First-principles data

HgTe (F-43m)
functional: DFT-r2SCAN
remark: doubtful: the differences between the cells may be largely numerical noise or rounding
mean lattice thermal conductivity at 300 K: 1.409 W/(m K)
mean lattice thermal conductivity at 300 K with a single isotope of each element: 1.412 W/(m K)
observed: thermal conductivity 2 W/(m K) (298 K, undoped)